First-principles data

Formula	Space group	Case	Method	Remark	Result
Sc3Ga2Ge3	Cmcm	(010) surface	DFT (r2SCAN)	-	work function 4.51 eV
TaAlBr8	Cmcm, orthorhombic	-	DFT (r2SCAN)	-	electronic permittivity by r2SCAN 3.61
La2Ni2Ge	Immm	-	DFT (r2SCAN)	-	formation energy -0.54 eV/atom
alpha-zinc pyrovanadate	-	-	DFT (r2SCAN)	-	density 3.95 g/cm³; energy above competing phases -20 meV/atom; cohesive energy 5.17 eV/atom
Bi3O2S3	I4/mmm, tetragonal	-	hybrid DFT (HSE06)	-	calculated band gap 0.84 eV
CuTbO2	R-3m, rhombohedral	-	hybrid DFT (HSE06)	4f levels left out	calculated band gap 3.87 eV
Sr2Ta2O7	Cmcm	-	a search for hops corrected in HSE06 (with a learned potential, which alone relaxed some or all structures)	-	migration barrier for interstitial Cu along the easiest path, by HSE06 0.323 eV
PtSr4O6	R-3c, rhombohedral	-	r2SCAN, quasi-harmonic to first order	-	mean linear thermal expansion at 300 K by r2SCAN 11.7 10⁻⁶/K; mean linear thermal expansion from 300 to 1000 K by r2SCAN 12.8 10⁻⁶/K; mean Grüneisen parameter at 300 K by r2SCAN 1.53; thermal pressure coefficient at 300 K by r2SCAN 3.56 MPa/K